Simulation summary

| crystal | space group | case | method | remark | result |
|---|---|---|---|---|---|
| amorphous InGaZnO4 with a low mass density of 4.75 g cm⁻³ | - | Zn atom (bonded to 4 O; 3.25 Å from the defect) at an O vacancy holding one H (charge +1; as H on metal; the missing O was bonded to 2 In and 1 Ga; nearest metals Ga at 1.8 Å, In at 2.3 Å, In at 2.7 Å, Zn at 3.2 Å and In at 3.5 Å) | HSE06 on r²SCAN geometries | such values missed their lab check; a learned potential made the glass | ⁶⁷Zn quadrupole coupling constant (C_Q) 14.5 MHz |
| splitting of Zn(C2H5)F* into co-products ZnF* and C2H5* on the (110) face of molybdenum | - | - | RPBE//rev-vdW-DF2 | - | energy barrier for the surface reaction from the adsorbed initial state 0.06 eV; transition-state energy relative to the gas-phase reactant -0.48 eV |
| the reaction Nb(CH3)3Cl2* + SiH3* → Nb(CH3)3Cl* + SiH3Cl* on Si-terminated NbSi2(10-12) | - | - | optB88-vdW//rev-vdW-DF2 | this method puts whole depositions too far uphill | reaction energy at infinite separation of the adsorbed species 0.23 eV |
| gas-phase reaction Ru(tBu-amd)2(CO)2 + H2 → RuH(tBu-amd)(CO)2 + HtBu-amd | - | tBu-amd: N,N'-di-tert-butylacetamidinato | PBE0-D3(BJ) | not checked against measurements | molar enthalpy of reaction, Δ_rH_m, at 298 K 42.5 kJ mol⁻¹; ΔS_rxn at 298 K and 1 bar 123 J/(mol K) |
| CO* on Rh(211) at a CO precoverage of 5.6 nm⁻² | - | 1.07 nm² surface supercell | rev-vdW-DF2 | - | net Bader charge of the adsorbate -0.17 e; change in surface work function after adsorption 0.11 eV; highest-frequency harmonic mode of the adsorbate 1890 1/cm |
| anatase TiO2 with 1 Mg for Ti and 1 interstitial Mg in 8 formula units | - | lowest arrangement found, stress-free, space group P1 | r²SCAN+rVV10 | not checked against measurements | effective coordination number of Mg 5.4; maximum deviation of oxygen from its ideal crystallographic position 0.16 Å |
| CaF2 | Fm-3m | S on F's site | r²SCAN with HSE06 band edges | an unsure finite-size correction; the carriers may be the host's own; a charge may not be stable; the host's gap may be too narrow; this method missed its lab check | (5+/3+) charge transition level above the VBM 1.04 eV; (5+/3+) charge transition level below the CBM 8.41 eV |
| bare copper(111) | - | reaction [C4H9O3P]H* + RuCp2 → [C4H9O3P]Ru(C5H5)* + CpH (RuCp2 = bis(cyclopentadienyl)ruthenium) at a full inhibitor layer of butylphosphonic acid (bound by BuPO3H2 → PC4H10O3* + ½ H2; 5.4 per nm²), less one molecule per cell,, 1.48 nm² periodic slab, gas held at 10 Pa | transition-state theory on optB88-vdW//r²SCAN+rVV10 | not checked against measurements; the reference layer relaxed to a lower form; with estimated vibrations | E_A (Arrhenius) for volatile product desorption at 250 °C 1.51 eV; log10(k_des/s⁻¹) of the gaseous product at 250 °C 1.9 |
| H_O (one H on an O site) in amorphous In-Ga-Zn oxide with In:Ga:Zn = 1:1:2 | - | in the 0 charge state, where hydrogen bonds to gallium at 1.69 Å and zinc at 1.85 and 1.92 Å and sits 2.55 Å from the nearest oxygen | DFT (r2SCAN) | a learned potential made the glass | net Bader charge of H -0.48 e |
| gas-phase dissociation Fe(C2Me2)(CO)3⁺ → Fe(C2Me2)(CO)2 + CO⁺ | - | C2Me2: 2-butyne | ωB97M-V//ωB97X-D3(BJ) | not checked against measurements; the double hybrid and the other functionals disagree; far from the other functionals; a ground state's spin is unsure | energy of dissociation at 0 K 8.63 eV |
| gas-phase electron-impact dissociative ionization InI + e⁻ → In⁺ + I + 2e⁻ | - | - | B2GP-PLYP-D3(BJ)//ωB97X-D3(BJ) | not checked against measurements | thermodynamic energy threshold E_thr at 0 K 9.05 eV |
| O atom elimination from RuOBr2 upon gas-phase electron capture to leave the RuBr2⁻ anion | - | - | CCSD(T)//ωB97X-D3(BJ) | not checked against measurements; some of this molecule's thresholds have a large triples correction; a ground state's spin is unsure; spin-contaminated | thermodynamic energy threshold E_thr at 0 K 1.65 eV |
| monoclinic HfO2 | P21/c | N on O's site, charge 0, spin 1/2, on the O site with 3 Hf at a mean 2.08 Å, about C1 symmetry, nucleus: Hf with 6 O at 2.04 to 2.23 Å and 1 N at 2.10 Å, 2.1 Å from the atom with the most spin | DD-PBE0 on HSE06 geometries | this charge is never the stable one | N↑ − N↓ in the atom's Voronoi cell -0.002 electrons |
| decomposition of chemisorbed or physisorbed AlClI2 to surface-bound AlI2 and Cl on Al/Co-terminated CoAl(110) | - | - | r²SCAN+rVV10//rev-vdW-DF2 | the same calculation in rev-vdW-DF2 missed its lab check; the slab's lower magnetic state isn't used | transition-state energy relative to the gas-phase reactant -2.75 eV |
| 4H-SiC | #186 | Cl–vacancy complex (Cl_C–V_Si), 4H polytype, charge +2, spin 3/2, on the hexagonal site of Si and the quasi-cubic site of C, about Cs symmetry, nucleus: C with 4 Si at 1.88 to 1.89 Å, 2.9 Å from the atom with the most spin, mean of 3 alike | DD-PBE0 on HSE06 geometries | a state with opposed spins is lower; the ground state is unsure | ¹³C Fermi contact term a 5.60 MHz; dipolar part of the ¹³C hyperfine interaction, (A∥ − A_iso)/2 1.62 MHz; N↑ − N↓ in the atom's Voronoi cell 0.044 electrons |
| decomposition of chemisorbed or physisorbed Al(CH3)BrCl to surface-bound Al(CH3)Cl and Br on Al/Sc-terminated Al3Sc(111) | - | - | rev-vdW-DF2 | this method missed its lab check | energy barrier for the surface reaction from the adsorbed initial state 0.07 eV; transition-state energy relative to the gas-phase reactant -1.78 eV |
| gas-phase ion-pair formation e⁻ + ZnPh2 → ZnPh⁺ + Ph⁻ + e⁻ | - | - | PBE0-D3(BJ)//ωB97X-D3(BJ) | not checked against measurements | thermodynamic energy threshold E_thr at 0 K 9.60 eV |
| N vacancy near the interface of Si3N4 on the polar faces of GaN | - | interface 1 between GaN (Ga face, (0001)) and amorphous Si3N4, 1.5 Å into the Si3N4, mixed site with 1 Ga and 2 Si neighbours | DFT (r2SCAN) | one site in one model; shallow levels aren't counted; the defect moves or rebonds away from this site | stable charge state at the VBM of GaN 1 e; stable charge state for the Fermi level at the GaN conduction band minimum -1 e |
| the gas-phase reaction GaH2Ph → GaH2 + Ph | - | - | a collision-limit estimate on ωB97M-V//PBE0-D3(BJ) | not checked against measurements | log₁₀ of the upper-bound high-pressure-limit rate coefficient in s⁻¹ at 200 °C -21.8; log₁₀ of the upper-bound high-pressure-limit rate coefficient in s⁻¹ at 300 °C -14.8; log₁₀ of the upper-bound high-pressure-limit rate coefficient in s⁻¹ at 400 °C -9.9 |
| a-SiO2 (4.1 OH/nm²) | - | band of the C-C stretch of CH bonded to two C and Hf (mixed with the skeletal bend at Hf bonded to five C, N and two O; the lower in wavenumber of 2 such; one mode per cell) at the reacting site after the step O-H* + O-Hf(C5H5)(NMe2)2* → (O)2Hf(C5H5)(NMe2)* + HNMe2 (earlier: HfCp(NMe2)3 binds at O-H and loses NMe2 as HNMe2), 1.5 nm² supercell | DFT-PBEsol | not checked against measurements; one small patch, and a learned potential made the glass; the product may have lower forms | out-of-plane IR intensity per cell 5.9 km/mol |
| AlN(10-10), with one NH2 on each top Al and one H on each top N | - | reaction N-AlMe(OiPr)* + NH2 → N-AlMe(OCMe2)* + NH3 (hydrogen abstraction by a radical; following N-H* + AlMe2(OiPr) → N-AlMe(OiPr)* + CH4; the grafted Al is bonded to one N and one NH2 of the surface), 0.93 nm² cell | rev-vdW-DF2//r²SCAN+rVV10 | not checked against measurements; no saddle was found | overall E_a (max. rise from any state to a later state, incl. desorption) 0.27 eV |
| clean NiSi(010) (Pnma setting, b the shortest axis) | - | C atom (bonded to 3 H and Al, and to Ni of the surface) of intact adsorbed AlMe2Cl, θ = 0.89 nm⁻² | r²SCAN on r²SCAN+rVV10 geometries | the thin slab distorts; the surface is metastable, as it has a lower form; at best metastable, as a reacted form is lower | net Bader charge of the carbon atom in the ground state -0.65 e; atoms-in-molecules (AIM) charge on C with the core vacancy present and its charge counted -1.38 e; number of electrons gained by the adsorbate on core-hole formation from Bader analysis, which overestimates the charge transfer 0.49 |
| gaseous RuF | - | name: ruthenium monofluoride | PBE0-D3(BJ)//ωB97X-D3(BJ) | not checked against measurements; includes a large, rough spin-orbit shift | vertical ionization energy 8.33 eV; IP_ad 8.21 eV; EA (adiabatic) 1.25 eV |
| ligand redistribution CuCl(g) + SiH2Cl2(g) → CuH(g) + SiHCl3(g) | - | - | transition-state theory with Eckart tunneling on PW6B95-D3(BJ)//ωB97X-D3(BJ) | not checked against measurements | log10 of the high-pressure-limit rate constant (cm³ molecule⁻¹ s⁻¹) at 100 °C -17.1; log10 of the high-pressure-limit rate constant (cm³ molecule⁻¹ s⁻¹) at 200 °C -16.3; log10 of the high-pressure-limit rate constant (cm³ molecule⁻¹ s⁻¹) at 300 °C -15.7; log10 of the high-pressure-limit rate constant (cm³ molecule⁻¹ s⁻¹) at 400 °C -15.3 |
| transfer of Mo4F20 from the crystal to the gas phase | - | C2/m molecular crystal with 1 formula unit in the primitive unit cell | r²SCAN-D4//rev-vdW-DF2 | the same calculation in rev-vdW-DF2 missed its lab check on differences between like compounds | electronic energy change on sublimation (no vibrational terms) 112.7 kJ mol⁻¹; molar sublimation enthalpy Δ_subH_m(298 K) 107.6 kJ mol⁻¹; D4 London dispersion contribution to the sublimation energy (no vibrations) 62.0 kJ mol⁻¹ |
| 1T-Ta2CS2 | #164 | r²SCAN geometry | r²SCAN + Boltzmann transport with a constant relaxation time | this method missed its lab check on Hall coefficients for a constant mean free path; without dispersion, so weakly bound layers or chains may lie too far apart; the mean Hall coefficient's sign depends on the scattering that is assumed; so anisotropic that a polycrystal's value can lie far from the mean; numerically unsure, as it hardly conducts in one direction | initial slope dρ_H/dB of the ordinary Hall resistivity for B ∥ a at 295 K (negative if electron-like) 1.28 ×10⁻¹⁰ m³/C; low-field ordinary Hall coefficient R_H at 295 K for B ∥ c -1.97 ×10⁻¹⁰ m³/C; ordinary R_H at 295 K (low-field limit, directional average, negative if electron-like) 0.196 ×10⁻¹⁰ m³/C |
| fluorinated wurtzite ZnO(0001), with 5.6 bridging F per nm² | - | surface O atom (bonded to 4 Zn; 2.0 Å below the surface's top heavy atom; one of 6 alike) | HSE06 ΔSCF on r²SCAN+rVV10 geometries | its lab check passed, but had no case like this; the slab has an unscreened polarization field; the slab's own field lowers the top's lines by roughly 0.2 eV against the substrate's | oxygen 1s core-electron binding energy shift (ΔCEBE) from the same level in the substrate -0.15 eV |
| RuCp2 adsorbed on Si(111), with one H on each top Si atom | - | coverage 0.87 per nm², intact | RPA@PBEsol//r²SCAN+rVV10 | not checked against measurements | adsorption energy, defined as E(adsorbate/surface) − E(surface) − E(free adsorbate) -0.31 eV |
| dissociative electron ionisation of isolated Al(SiH3) (products: Al⁺, SiH3, 2 e⁻) | - | - | PBE0-D3(BJ)//ωB97X-D3(BJ) | not checked against measurements | thermodynamic energy threshold E_thr at 0 K 8.44 eV |
| substitutional Zr on the Mo site in freestanding 2H-MoSe2 monolayer | - | - | dielectric-dependent range-separated hybrid r²SCAN | - | stable defect charge q (E_F = midgap) -1 e; most positive stable charge state 1 e; minimum stable defect charge q_min -2 e |
| decomposition of surface-bound CH2OH to HCHO* and H* on Ru/Si-terminated CsCl-type RuSi (110) | - | - | harmonic transition-state theory on rev-vdW-DF2 | this method missed its lab check on barriers | log10 k_f(200 °C) in s⁻¹ 7.5; log10 k_f(300 °C) in s⁻¹ 8.4; log10 k_f(400 °C) in s⁻¹ 9.0; log10 of the backward rate constant in site⁻¹ s⁻¹ at 300 °C and unit coverages 5.7 |
| iridium (111) substrate carrying an adsorbed layer of atomic oxygen | - | 1.03 nm² surface supercell | rev-vdW-DF2 | - | E_form per adsorbate (mean, 13.6 nm⁻², O2(g) reference) -1.31 eV |